DFT results

HfBr4 adsorbate on the (101) surface of α-cristobalite SiO2 bearing 2.4 Me3SiO– and 2.4 OH groups per nm², 0.61 intact molecules per nm² | r2SCAN+rVV10 (remark: distant slab atoms move, so it may depend on the cell's size; one of several forms of this termination) | deformation energy of the substrate: 0.57 eV | energy cost of distorting the adsorbate from its free geometry to its adsorbed geometry: 0.66 eV | interaction energy (E_int) of the distorted fragments, adsorbate and surface: -2.09 eV | nonlocal dispersion component of E_ads: -0.79 eV | zero-point energy change upon adsorption (ΔZPE): 0.02 eV | maximum harmonic frequency of the adsorbate: 273 cm-1